First-principles data

- tetragonal MgAg2TiSe4 (magnesium silver titanium selenide) (I-4): r²SCAN bulk modulus 52 GPa
- tetragonal Mg-In compound MgIn3 (I4/mmm): AM05 density of states within about 0.2 eV of the Fermi level 0.399 states/eV per atom, mean Fermi velocity 12.30 10⁵ m/s
- tetragonal Cs4GaI5 (cesium gallium iodide) (I4): GGA-PBEsol mean electronic relative permittivity 3.334, long-wavelength refractive index (mean over directions) 1.826, birefringence (extraordinary less ordinary index) -0.043
- Sn2MoS3Te3 (P3m1): HSE12s density of states within about 0.2 eV of the Fermi level 0.286 states/eV per atom
- tetragonal Ba2TaSnO6 (barium tantalum tin oxide) (P4/mmm): MACE-MPA-0 (machine-learned potential) lowest optical phonon at the zone centre (negative if imaginary) -57.78 cm⁻¹
- VO2At (Cmcm): HISS calculated band gap 0.00 eV
- tetragonal Mg3SnTe4 (magnesium tin telluride) (P4/mmm): PET-OMat-S (machine-learned potential) shear modulus (Hill average) 27.67 GPa, Young's modulus (Hill average) 68.76 GPa, elastic constant C11 77.98 GPa, elastic constant C12 35.13 GPa, elastic constant C13 19.74 GPa, elastic constant C33 95.18 GPa
- Mg3PBr3 (Pm-3m): r²SCAN lowest optical phonon at the zone centre (negative if imaginary) 65.47 cm⁻¹, mean electronic relative permittivity 4.806, long-wavelength refractive index (mean over directions) 2.192, birefringence (extraordinary less ordinary index) 0.000
- cubic Be3HgTe4 (beryllium mercury telluride) (P-43m): GGA-PBEsol lowest optical phonon at the zone centre (negative if imaginary) 50.52 cm⁻¹
- triclinic ordered La2Se2.5S0.5 (P-1): PET-MAD-S 1.6 (machine-learned potential) formation energy -2.27 eV per atom
- orthorhombic Ta-Cr-Mo-Co compound Ta6Cr2MoCo3 (Immm): r²SCAN density 13.62 g/cm³, mean distance to the nearest neighbour 2.658 Å, lattice constant a 4.380 Å, lattice constant b 6.197 Å, lattice constant c 13.14 Å, mean distance from the Mo site to its 8 nearest neighbours 2.710 Å
- Ca2MnTeO6 (Fm-3m): r²SCAN (remark: not the ground state) mean electron effective mass 0.35 electron masses